DFT results

## Au3F8 [P21/c], O substituting for F (site 1 of 4), 3.12% O
rVV10 results
density of states within about 0.4 eV of the Fermi level: 0.288 states/eV per atom

## MgAuSb [I-4m2], neutral Au vacancy, under -2% of biaxial strain in the (001) plane, 24-atom cell
HSE06 results
density of states within about 0.4 eV of the Fermi level: 0.118 states/eV per atom

## CaLaPdCu [Pm]
r2SCAN results
volume: 24.5 Å³/atom

## V9Te5Se3 [P1]
MACE-MPA-0 (machine-learned potential) results
bulk modulus: 52 GPa